compound, symmetry, case, method, remark, result
"4H-SiC:N (P63mc, 1.56% of C sites, [N] = 7.6×10²⁰ cm⁻³)", -, "periodic array of neutral dopants, site beside 4 Si (quasi-cubic), at the undoped r2SCAN lattice, site symmetry 3m, no spin-orbit coupling", HSE06 on r2SCAN geometries, "not checked against measurements; another form is close in energy, and other methods may prefer it; the Fermi level is uncertain", Fermi energy measured from the bottom of the conduction band 0.290 eV
amorphous indium gallium zinc oxide with an atomic ratio of In:Ga:Zn = 4:2:3, -, "O atom (neighbours Zn at 1.91 Å (which has 4 O), Zn at 1.97 Å (4 O), In at 2.15 Å (5 O), In at 2.36 Å (6 O); 2.5 Å from the defect) at an O vacancy holding one H (charge 0; as H on metal; the missing O was bonded to 1 In, 1 Ga and 2 Zn; nearest metals In at 1.7 Å, In at 2.2 Å, In at 2.3 Å, Zn at 2.9 Å and Ga at 3.4 Å)", LAK on r2SCAN geometries, not checked against measurements; a learned potential made the glass; this form is never the stable one in HSE06, isotropic hyperfine interaction constant of the ¹⁷O nucleus -25.0 MHz; oxygen-17 principal hyperfine parameter A of smallest magnitude -17.2 MHz; intermediate-magnitude principal value of the ¹⁷O hyperfine tensor -17.3 MHz; ¹⁷O hyperfine coupling A_zz (largest-magnitude principal value) -40.7 MHz
h-BN, P63/mmc, Rh on B's site, r2SCAN+rVV10, this charge state isn't settled, "shortest Rh–N bond length, q = -2 1.99 Å; Rh off-site displacement, q = -2 1.27 Å"
bare Ru(0001), -, "reaction AlMe2(OiPr) → AlMe(OiPr)* + Me* (AlMe2(OiPr) = isopropoxodimethylaluminium) at a full inhibitor layer of acetylacetone (enol) (bound by Hacac → C5H7O2* + ½ H2; 2.5 per nm²), 1.57 nm² cell, gas at 10 Pa", transition-state theory on rev-vdW-DF2//r2SCAN+rVV10, "not checked against measurements; the inhibitors move aside, over an unknown barrier; with estimated vibrations", log10(k/s⁻¹) from the adsorbed state at 250 °C 2.8
fcc Ir(111) under a thin melt-quenched SiOCH layer, -, "layer of 55 atoms per nm², mean of 2 samples, 102 Å² surface cell", LAK + Boltzmann transport, the same calculation in r2SCAN missed its lab check; a learned potential made the layer, surface diffuseness 1 − p (0 = fully specular) 0.807; dρ/d(1/t) per surface in the thick-film limit 4.77 μΩ cm nm
S at the Σ9 (221)[1-10] symmetric tilt grain boundary in fcc Ir, -, "substituting for Ir, 1.13 solute atoms per nm²", DFT-r2SCAN, -, shortest S–Ir interatomic distance 2.28 Å; Bader charge of the S solute -0.20 e; expansion normal to the boundary relative to the clean boundary 0.02 Å
Si(100)-(2×1):H with one H per dimer atom, -, "inhibitor layer of butylphosphonic acid (bound by BuPO3H2 + H* → PC4H10O3* + H2), 1.18 nm² cell", r2SCAN+rVV10, this method missed its lab check on layers' densities and losses; this layer may not form, coverage-dependent reaction energy per added molecule (0 to 0.8 molecules per nm²) -1.17 eV; coverage-dependent reaction energy per added molecule (0.8 to 1.7 molecules per nm²) -1.64 eV; coverage-dependent reaction energy per added molecule (1.7 to 2.5 molecules per nm²) -1.69 eV; coverage-dependent reaction energy per added molecule (2.5 to 3.4 molecules per nm²) -1.59 eV; coverage-dependent reaction energy per added molecule (3.4 to 4.2 molecules per nm²) -1.85 eV; coverage-dependent reaction energy per added molecule (4.2 to 5.1 molecules per nm²) -1.23 eV
clean copper (110) surface, -, "reaction MoO2Cl2 → MoO2Cl* + Cl* (dissociative adsorption), 1.08 nm² cell", RPBE//r2SCAN+rVV10, not checked against measurements; a structure isn't fully relaxed, "energy of reaction from isolated reactants to product, at the best site identified -0.63 eV"
amorphous indium gallium zinc oxide with an atomic ratio of In:Ga:Zn = 1:3:6, -, "O atom (bonded to 1 In and 3 Zn; 2.52 Å from the defect) at interstitial H (charge -1; as a hydroxyl; nearest metals Zn at 2.4 Å, Zn at 2.4 Å, In at 2.6 Å, Zn at 2.7 Å and Zn at 2.7 Å)", DFT-r2SCAN, "not checked against measurements; a learned potential made the glass; metals trap two of the electrons, and in HSE06 such forms are almost never as stable as charge +1; without the cell's charged background, about 0.2 eV higher per unit of positive charge; with the core hole its sign may differ", "initial-state O 1s core-level binding energy shift relative to the O average in the defect-free film 0.11 eV; O 1s binding energy shift in the initial-state approximation, relative to the same atom without the defect -0.61 eV"
amorphous form of Ga₂O₃, -, "O atom (bonded to 3 Ga; 3.63 Å from the defect) at an O vacancy holding two H (charge +2; as one H on metal and a hydroxyl; the missing O was bonded to 4 Ga; nearest metals Ga at 1.8 Å, Ga at 2.1 Å, Ga at 2.2 Å, Ga at 2.4 Å and Ga at 3.3 Å)", LAK on r2SCAN geometries, such values missed their lab check; a learned potential made the glass, ¹⁷O C_Q 5.01 MHz
anatase cell of 8 TiO₂ units with 4 of its titanium atoms replaced by hafnium, -, "one quasi-random cell, stress-free", DFT-PBEsol, the same calculation in r2SCAN+rVV10 missed its lab check; these methods wrongly put other TiO2 phases below rutile, relative energy (rutile = 0) -62.5 meV per formula unit
cubic dysprosia, -, "W atom occupying a Dy lattice site (W_Dy), on the 8a site with 6 O neighbours at a mean 2.28 Å", DFT-r2SCAN, -, tungsten Bader net charge at a total defect charge of +3 3.17 e; tungsten Bader net charge at a total defect charge of +2 2.80 e; tungsten Bader net charge at a total defect charge of +1 2.39 e; tungsten Bader net charge at a total defect charge of 0 1.94 e; tungsten Bader net charge at a total defect charge of -1 1.55 e
[WO₂(C₂HO₄)(C₂H₂O₄)(OH)(H₂O)] species in an aqueous medium, -, "distorted octahedral, singlet, ligand bound by 2 carboxyl O, protonated at carboxyl O ×3; ligand, in any protonation state: oxalate", ωB97M-V/SMD//B3LYP-D4 with no outer waters, -, IAO partial charge of the most positively charged hydrogen atom 0.447 e
adsorbed SiH₃N(CH₃)₂ on Mo(110), -, -, optB88-vdW//rev-vdW-DF2, "the same calculation in rev-vdW-DF2 missed its lab check on binding energies; some starts fell apart, so it may be short-lived", "ΔG_ads (harmonic approximation, 200 °C, 10 Pa) -1.45 eV; ΔG_ads (harmonic approximation, 300 °C, 10 Pa) -1.15 eV; ΔG_ads (harmonic approximation, 400 °C, 10 Pa) -0.85 eV"
polar orthorhombic (Pca21) ZrO2 with Sr on 3.12% of the cation sites and compensating vacancies on 1.56% of the O sites, -, "(001) film at -2% biaxial strain, one quasi-random Zr31SrO63 cell, uniform polarization reversal with the polar and spacer layers swapping roles", r2SCAN+rVV10, -, "mean anion displacement between the two polarization states, relative to the cations 0.568 Å; average effective charge carried by an anion during switching -2.05 e"
an interstitial O2 molecule in amorphous In-Zn oxide (In:Zn = 1:1), -, mean over sites beside voids, HSE06 (relaxed in HSE06), "a learned potential made the glass; not checked against measurements, and a related check on crystals missed; the sites that gave a value needn't be typical", charge-state transition level (0/-1) under the CBM 0.53 eV
single Cu atom on freestanding 1T-TiS₂ monolayer with two S vacancies at nearest sites on opposite faces, -, where it lands, r2SCAN+rVV10, -, Bader charge on the Cu atom -0.15 e; local magnetic moment on the Cu atom from Hirshfeld partitioning 0.00 μB; total magnetization 3 μB; minimum Cu–S distance 2.20 Å; minimum Cu–Ti distance 2.51 Å
cobalt aluminide, "Pm-3m, No. 221", "freestanding 0.8 nm (110) film, 4 atomic layers, with 8.9 O atoms/nm² adsorbed in an ordered layer on the top face", DFT-PBEsol, this method missed its lab check on elements' work functions, mean work function φ (upper and lower surfaces) 5.38 eV
titanium disilicide, "Fddd, No. 70", neutral Ti vacancy (V_Ti), DFT-r2SCAN, not checked against measurements, formation energy with μ_Ti = E_bulk(Ti) 4.16 eV
the transition state of the gas-phase protolysis SiH3N(CH3)2 + HCl → SiH3Cl + HN(CH3)2, -, singlet path, ωB97X-D3(BJ), -, r_H–N (forming bond) 1.13 Å; forming-bond H-N Mayer BO 0.64
gas-phase reaction CH3CH(CH3)NC(CH3)NC(CH3)CH3 → CH3CHNC(CH3)NC(CH3)CH3 + CH3, -, -, r2SCAN-D4//PBE0-D3(BJ), not checked against measurements, 298 K enthalpy of reaction 264.7 kJ/mol
"Gd,Si-codoped polar orthorhombic (Pca2_1) Hf₀.₅Zr₀.₅O₂ with Gd on 12.5% and Si on 6.25% of the cation sites and compensating vacancies on 3.12% of the O sites", -, "stress-free, one quasi-random Hf13Zr13Gd4Si2O62 cell, uniform polarization reversal with oxygen crossing the cation planes, through Pbcm", DFT (LDA), the same calculation in r2SCAN+rVV10 missed its lab check; a more distorted form of the stress-free polar phase is lower; real films switch at far lower fields, "homogeneous-switching coercive field from the path's steepest slope, forward 21.3 MV/cm; intrinsic E_c from the steepest slope of the path (backward) 28.1 MV/cm"
monoclinic hafnia, -, "Al atom occupying a Hf lattice site neighboring F at an interstitial site (Al_Hf–Fᵢ), charge -1, spin 1/2, about C1 symmetry, nucleus: Hf with 7 O at 2.08 to 2.28 Å and 1 F at 2.12 Å, 2.19 Å from the atom with the most spin", DFT-HSE06, this charge is never the stable one; the isotropic part lacks core polarization, smallest-magnitude principal value of the ¹⁷⁷Hf hyperfine tensor -21.5 MHz; ¹⁷⁷Hf principal hyperfine coupling constant (middle by magnitude) -21.9 MHz; ¹⁷⁷Hf principal hyperfine coupling constant (largest in magnitude) -24.5 MHz
(101) surface of α-cristobalite SiO₂ with 4.9 Si–H bonds per nm², -, "reaction Si-H* + HfCl4 → Si-Cl* + HfHCl3, 1.63 nm² cell, gas at 10 Pa", transition-state theory on ωB97M-V//r2SCAN+rVV10, not checked against measurements, log10 of the first-order rate constant for desorption of the gaseous product in s⁻¹ at 250 °C 12.6
wurtzite Al₀.₇₅Sc₀.₂₅N with 8.33% Ga on the cation sublattice, -, "(0001) film at +1% biaxial strain, one quasi-random Al32Sc12Ga4N48 cell, single domain", DFT-PBEsol, the same calculation in r2SCAN+rVV10 missed its lab check, "out-of-plane d33,f of a substrate-clamped film 12.31 pm/V"
"bare CoSi2(111), ending in a Si-Co-Si trilayer", -, "Cl atom (in Cl3Zr; bonded to Zr) of reacted ZrCl4 (split into Cl3Zr (on Co and Si) and Cl (on Co and Si)), coverage 0.91 per nm²", r2SCAN on r2SCAN+rVV10 geometries, other products may be lower, "Bader effective charge of chlorine in the ground state -0.60 e; net Bader charge of the core-ionized chlorine atom, core-hole charge included 0.03 e; adsorbate's uptake of Bader electrons in response to core ionisation (overstates the charge transfer) 0.70"
an O vacancy with added N near the interface of amorphous SiO2 on amorphous InGaZnO4, -, 6.4 Å into the amorphous InGaZnO4 from interface 1, DFT-HSE06, one site in one model; includes a wider rearrangement of the stack; not checked against measurements, "N binding energy at fixed charge state q = +1 (free-atom reference, positive = bound) 3.84 eV"
vacuum-separated Hf₀.₅Zr₀.₅O₂ (010) slab containing 6 cation planes and constructed from the non-centrosymmetric orthorhombic structure (space group Pca2_1), -, "polar axis c, Hf and Zr in alternate planes, with 2 × (O added as a peroxide) on each face per 27 Å² cell", r2SCAN+rVV10, not checked against measurements; rough, energy of an S = 1 state with respect to the S = 0 state 3.3 eV
reactant complex of the gas-phase reaction HfCp2Cl2 + SiH(NH2)3 → HfHCp2Cl + SiCl(NH2)3, -, singlet; second reactant: a molecular model of a hydride on nitride; surface modeled: silicon nitride, ωB97X-D3(BJ), -, "entropy minus the summed entropies of the isolated reactants, all at 1 bar and 298 K -196.7 J/(mol K); Hf···N separation in the additional bonding contact between the reactants 2.37 Å; Hf-N MBO (additional reactant–reactant bond) 0.49; Hirshfeld charge of the first reactant fragment -0.15 e"
gas-phase reaction AlF3(C2H4) → AlF3 + C2H4, -, -, a collision-limit estimate on r2SCAN-D4//PBE0-D3(BJ), not checked against measurements, "log10(k∞,max/s⁻¹) at 200 °C 8.5; log10(k∞,max/s⁻¹) at 300 °C 9.9; log10(k∞,max/s⁻¹) at 400 °C 10.8"
L12 VRh₃, -, -, r2SCAN + spin-orbit coupling + Boltzmann transport, the same calculation in r2SCAN missed its lab check, "λ_mfp at 295 K, from ρλ/ρ_e-ph 8.90 nm; current-weighted mean electron scattering length λ_mfp at 295 K 10.3 nm"
supported Al_6 cluster on 1L PtSe₂ (1T polytype), -, unreacted with the surface, r2SCAN+rVV10, "this method missed its lab check; a larger cell may hold a lower, longer shape; rests on an intact structure that is metastable against reacting with the surface", energy of the heaped or upright form less the flat-lying form -0.03 eV